DFT results

According to r²SCAN, NaAlSnS4 (I-4) has an E_form of -0.99 eV per atom. At the r2SCAN+rVV10 level, BaSb2Se4 (P21/c) shows a ρ of 5.59 g/cm^3, an energy relative to competing phases of -19 meV per atom and a cohesive energy Ec of 3.60 eV per atom. At the r2SCAN+rVV10 level, scandium vanadate (ScVO4) (P2/c) shows a lowest optic-mode frequency ω_opt,min of 94 cm^-1 and a highest Γ-point phonon frequency including LO–TO splitting of 916 cm^-1. At the r²SCAN level, LiScPd3 (Cmmm) shows an E_form of -0.73 eV per atom. At the r2SCAN+D4 level, Hg3Mo2O8 (C2/m) shows an E_form of -1.45 eV per atom. According to r²SCAN, SrPd5 (P6/mmm) has a flat-surface absorptance averaged over the solar spectrum of 35 %, a −ε1/ε2 at 633 nm of 0.50, a R at 633 nm of 62 %, a light transmittance τv of a layer of thickness 10 nm under daylight illumination of 27 %, a 633 nm reflectivity contrast between light polarizations of 7 points and a median-to-maximum ratio of the plasma frequencies along the three principal axes of 0.80. At the Boltzmann equation in PET-MAD, on a structure that the potential relaxed and DFT didn't level, Cd2CoTaO6 (R-3) (temperature: 300) shows an average κL at 300 K (MLIP, BTE) of 2.65 W m⁻¹ K⁻¹, a highest principal lattice thermal conductivity at 300 K from the Peierls–Boltzmann equation with a machine-learned force field of 2.73 W m⁻¹ K⁻¹, a lowest directional lattice thermal conductivity at 300 K from the Boltzmann transport equation with a machine-learning interatomic potential of 2.51 W m⁻¹ K⁻¹, a MLIP-based Boltzmann-transport lattice thermal conductivity anisotropy (highest/lowest direction) at 300 K of 1.09, an average lattice thermal conductivity without isotope scattering at 300 K from the Boltzmann transport equation with a machine-learned interatomic potential of 2.66 W m⁻¹ K⁻¹ and an average phonon linewidth-to-frequency ratio at 300 K from the Boltzmann transport equation with a machine-learned interatomic potential of 4.1 %. At the r2SCAN+rVV10 level, MgPtPb (F-43m) shows a calculated E_gap of 0.00 eV.